* gaseous SnF2(OH)2, name: difluorodihydroxotin: binary-encounter-Bethe (BEB) theory on G0W0 levels//ωB97X-D3(BJ) (remark: not checked against measurements) total electron-impact ionization cross section at 15 eV 0.275 Å², total electron-impact ionization cross section at 20 eV 1.88 Å², total electron-impact ionization cross section at 30 eV 4.77 Å², total electron-impact ionization cross section at 50 eV 7.72 Å², total electron-impact ionization cross section at 70 eV 8.82 Å², total electron-impact ionization cross section at 100 eV 9.18 Å²
* gaseous AlFCl2, name: dichlorofluoroaluminium: binary-encounter-Bethe (BEB) theory on G0W0 levels//ωB97X-D3(BJ) (remark: not checked against measurements) total electron-impact ionization cross section at 15 eV 0.775 Å², total electron-impact ionization cross section at 20 eV 3.08 Å², total electron-impact ionization cross section at 30 eV 6.35 Å², total electron-impact ionization cross section at 50 eV 9.11 Å², total electron-impact ionization cross section at 70 eV 9.74 Å², total electron-impact ionization cross section at 100 eV 9.53 Å²